Q: What does r2SCAN give for OsTiGe in Ima2, orthorhombic?
A: The density is 11.49 g/cm^3, the E$_{compound}$ − E$_{competing}$ phases is -39 meV atom⁻¹, the crystal binding energy relative to isolated atoms is 6.14 eV/atom and the total DOS at the Fermi energy is 0.27 per eV per atom.

Task: estimate the r²SCAN+rVV10 result for Gd$_2$Ba$_5$Te$_4$Se$_4$ in Cmmm, orthorhombic.
Answer: density 5.38 g/cm^3, E$_{compound}$ − E$_{competing}$ phases 134 meV atom⁻¹ and crystal binding energy relative to isolated atoms 4.76 eV/atom

Q: What does HSE06 give for BeSm$_2$CaO$_5$ in Pnma, orthorhombic?
A: The density is 6.82 g/cm^3 and the E$_{compound}$ − E$_{competing}$ phases is 53 meV atom⁻¹.

Q: What does r²SCAN+rVV10 give for Tl2SeS in Fmmm?
A: The density is 7.96 g/cm^3, the E$_{compound}$ − E$_{competing}$ phases is 4 meV atom⁻¹ and the crystal binding energy relative to isolated atoms is 2.97 eV/atom.

Q: What does r2SCAN give for U$_2$Ge in Pnma, orthorhombic?
A: The density is 14.05 g/cm^3, the E$_{compound}$ − E$_{competing}$ phases is 46 meV atom⁻¹, the crystal binding energy relative to isolated atoms is 5.20 eV/atom and the total DOS at the Fermi energy is 1.19 per eV per atom.

Task: estimate the r2SCAN result for YPtAs-type BaPtAs in P63/mmc.
Answer: density 8.66 g/cm^3, E$_{compound}$ − E$_{competing}$ phases 23 meV atom⁻¹, crystal binding energy relative to isolated atoms 4.66 eV/atom and total DOS at the Fermi energy 0.56 per eV per atom

Q: What does PBE give for IrSm$_2$LiO$_6$ in P2$_1$/c, monoclinic?
A: The density is 8.22 g/cm^3, the E$_{compound}$ − E$_{competing}$ phases is -49 meV atom⁻¹ and the total DOS at the Fermi energy is 0.50 per eV per atom.

Q: What does r²SCAN+U give for NiAs-type manganese monoxide?
A: The density is 5.45 g/cm^3 and the E$_{compound}$ − E$_{competing}$ phases is 96 meV atom⁻¹.
When MnO (rocksalt, Fm-3m) is measured, the density is 5.45 g/cm³.

Task: estimate the r2SCAN result for Sr3SnH2 in Cmcm.
Answer: density 3.92 g/cm^3, E$_{compound}$ − E$_{competing}$ phases 1 meV atom⁻¹ and crystal binding energy relative to isolated atoms 2.93 eV/atom

Q: What does r2SCAN give for LiV4O8 in I-4m2?
A: The density is 4.02 g/cm^3, the E$_{compound}$ − E$_{competing}$ phases is 93 meV atom⁻¹, the crystal binding energy relative to isolated atoms is 5.86 eV/atom and the total DOS at the Fermi energy is 0.06 per eV per atom.

Q: What does r²SCAN+U give for NiCaTeO$_6$ in P312, trigonal?
A: The density is 4.89 g/cm^3 and the E$_{compound}$ − E$_{competing}$ phases is 8 meV atom⁻¹.

Q: What does r²SCAN+rVV10 give for Sc2GeF8 in Cc?
A: The density is 3.02 g/cm^3, the E$_{compound}$ − E$_{competing}$ phases is 33 meV atom⁻¹ and the crystal binding energy relative to isolated atoms is 5.47 eV/atom.